Simulation summary

monoclinic Sc<sub>2</sub>Ni<sub>5</sub>B<sub>4</sub> (#5) / r²SCAN / orbital-resolved DOS at E<sub>F</sub> for Sc 3d (eV⁻¹ per Sc atom) 0.90 / orbital-resolved DOS at E<sub>F</sub> for Ni 3d (eV⁻¹ per Ni atom) 0.61 / orbital-resolved DOS at E<sub>F</sub> for B 2p (eV⁻¹ per B atom) 0.31
orthorhombic BaZn<sub>2</sub>Bi<sub>2</sub> (#62) / r2SCAN+rVV10 / plasma frequency 0.57 eV / RMS Fermi velocity 4.43 ×10⁵ m/s / product of electrical resistivity ρ and carrier mean free path λ 707 ×10⁻¹⁶ Ω m² / minimum plasma frequency 0.36 eV / largest intraband plasma frequency 0.79 eV / ρ × λ (best axis) 387 ×10⁻¹⁶ Ω m²
tetragonal BaCu<sub>9</sub>Ge<sub>4</sub> (#140) / r²SCAN / formation energy -0.16 eV/atom
hexagonal NbMoSe<sub>4</sub> (#187) / HSE06 / theoretical min. direct gap 0.18 eV
Cs2NaEuF6 (Fm-3m) / r²SCAN / depth of the opposite-spin VBM below the overall VBM 1.89 eV / spin splitting between the conduction band edges 3.74 eV
CoIr3 (C2/m) / r²SCAN / electron occupation of the 3d subshell per cobalt atom 7.7 / E<sub>F</sub>-referenced center of mass of the occupied Co 3d partial DOS -2.64 eV / electron occupation of the 5d subshell per iridium atom 7.9 / E<sub>F</sub>-referenced center of mass of the occupied Ir 5d partial DOS -3.85 eV
Ca2Zn16Al (R3m) / r²SCAN / formation energy -0.21 eV/atom
Ca2GeTe4 (Pnma) / r²SCAN / r2SCAN band gap before spin-orbit correction 1.09 eV
rhombohedral Ba<sub>2</sub>CaPt<sub>7</sub>Al<sub>2</sub> (#166) / r²SCAN / orbital-resolved DOS at E<sub>F</sub> for Ba 5d (eV⁻¹ per Ba atom) 0.28 / orbital-resolved DOS at E<sub>F</sub> for Ca 3d (eV⁻¹ per Ca atom) 0.12 / orbital-resolved DOS at E<sub>F</sub> for Pt 5d (eV⁻¹ per Pt atom) 0.24 / orbital-resolved DOS at E<sub>F</sub> for Al 3p (eV⁻¹ per Al atom) 0.30
orthorhombic Ba<sub>3</sub>SeS<sub>2</sub> (#71) / r2SCAN+rVV10 / mean atomic volume 33.8 Å^3/atom
cubic Ti<sub>3</sub>SnH (#221) / r²SCAN / Ti–H nearest-neighbor distance 2.08 Å / Ti–Sn nearest-neighbor distance 2.95 Å
trigonal Cu<sub>3</sub>AmS<sub>3</sub> (#162) / r²SCAN / net spin moment 0.86 μB per atom